Within GGA-PBEsol, ordered Ge2.5Si0.5N4 [F-43m, No. 216] is found to have a calculated bandgap of 1.94 eV.
MnFePtNi9 [P4mm, No. 99] was studied in SCAN, where its calculated bandgap equals 0.00 eV.
Within GGA-PBE, half-Heusler MgCuSb [F-43m] (-0.75% biaxial strain in the (001) plane) is found to have a calculated bandgap of 0.00 eV.
ordered MoS0.5Se1.5 [P-3m1, No. 164] ((0001) in-plane biaxial strain of +0.8%) was studied in HSE06@PBE, where its calculated bandgap equals 0.87 eV.
Within GGA-PBE, a free-standing 2D crystal of ordered Zn0.5Cd0.5Cl2 is found to have a calculated bandgap of 4.20 eV.
ordered Sr0.5Ba0.5ZrO3 [Pmm2, No. 25] was studied in HSE06@PBE, where its calculated bandgap equals 5.06 eV.
Within HSE06@PBE, ordered AlP0.75As0.25 [Cm, No. 8] (uniaxial strain ε = -3.6% along [010]) is found to have a calculated bandgap of 1.79 eV.
NiSi2 [I4/mcm, No. 140] was studied in rVV10, where its calculated bandgap equals 0.00 eV.
Within HSE, cubic PbTiO3 [Pm-3m] is found to have a calculated bandgap of 2.63 eV.
GaAl2As3 [I-4m2] was studied in GW (G₀W₀@PBE), where its calculated bandgap equals 1.93 eV.
TaAl2 [P6_222, No. 180] was studied in GGA-PBEsol, where its calculated bandgap equals 0.00 eV.
Within HSE, LiInSn2O6 [Pmm2, No. 25] ((001) in-plane biaxial strain of -1.5%) is found to have a calculated bandgap of 2.51 eV.
Experimentally, CuGaS2 (chalcopyrite, I-42d) has a band gap of 2.5 eV. Within LDA, CuGaS2 [P6_3/mmc, No. 194] is found to have a calculated bandgap of 0.33 eV.
Within HSE06@PBE, MgAg2SiSe4 [I-4, No. 82] (at the lattice parameters of MgAg2SiS4) is found to have a calculated bandgap of 2.67 eV.
Al3BN4 [P-43m, No. 215] was studied in PBE0, where its calculated bandgap equals 5.31 eV.
Within LDA, MnZnO3 [R32, No. 155] is found to have a calculated bandgap of 1.03 eV.